DFT results

Q: What does r²SCAN give for YTi₂Sn in Cmcm, orthorhombic?
A: The DOS at the Fermi level is 0.47 per eV per atom.

Q: What does r²SCAN give for SrAg₂Al₂ in I4/mmm, tetragonal?
A: The DOS at the Fermi level is 0.47 per eV per atom.

Q: What does r²SCAN give for NiIrZn in I4mm?
A: The DOS at the Fermi level is 0.69 per eV per atom.

Q: What does r²SCAN give for Th₆CoTl₂ in P6̄2m, hexagonal?
A: The DOS at the Fermi level is 1.06 per eV per atom.

Task: estimate the r²SCAN result for VMo2Pd8 in C2/m.
Answer: DOS at the Fermi level 0.79 per eV per atom

Q: What does r²SCAN give for Ti₃GaB₄ in Pmmm, orthorhombic?
A: The DOS at the Fermi level is 0.29 per eV per atom.

Task: estimate the r²SCAN+rVV10 result for La₅BiSe₄ in Immm, orthorhombic.
Answer: DOS at the Fermi level 0.56 per eV per atom

Q: What does r²SCAN+rVV10 give for Ba₆PTe₂Br₃ in C2/m, monoclinic?
A: The DOS at the Fermi level is 0.37 per eV per atom.

Q: What does r²SCAN give for HfTi₂Sn in Cmcm, orthorhombic?
A: The DOS at the Fermi level is 0.51 per eV per atom.

Task: estimate the r²SCAN result for Cu₂SnS₃ in Cmc2₁, orthorhombic.
Answer: DOS at the Fermi level 0.003 per eV per atom

Q: What does r²SCAN give for HfTiMoPt in F4̄3m, cubic?
A: The DOS at the Fermi level is 0.37 per eV per atom.

Task: estimate the r²SCAN result for YFeRuSi2 in I-4m2.
Answer: DOS at the Fermi level 0.49 per eV per atom

Q: What does r²SCAN give for ScZrRuCu in F4̄3m, cubic?
A: The DOS at the Fermi level is 0.60 per eV per atom.

Task: estimate the r²SCAN result for Pd₄Pt₃Au in C2/m, monoclinic.
Answer: DOS at the Fermi level 1.39 per eV per atom

Task: estimate the r²SCAN result for CePdGa₃ in Cmcm, orthorhombic.
Answer: DOS at the Fermi level 0.44 per eV per atom

Q: What does r²SCAN give for Ag2RhF6 in P42/mnm?
A: The DOS at the Fermi level is 0.66 per eV per atom.